Computed values

compound	space group	system	method	result
Cs2RbCoF6	Fm-3m	no spin	r2SCAN+U	crystallographic density Dx 4.71 g/cm^3
BiLaO6Ra2	R-3, No. 148	-	r²SCAN	crystallographic density Dx 8.44 g/cm^3; energy relative to competing phases -100 meV per atom; energy of cohesion 5.15 eV atom⁻¹
F6InLiRb2	C2/c, No. 15	non-spin-polarized	r²SCAN	crystallographic density Dx 3.47 g/cm^3; energy of cohesion 4.04 eV atom⁻¹
CaCl2F2Sr	P4mm, No. 99	-	r2SCAN+rVV10	crystallographic density Dx 3.61 g/cm^3; energy relative to competing phases 12 meV per atom; energy of cohesion 5.05 eV atom⁻¹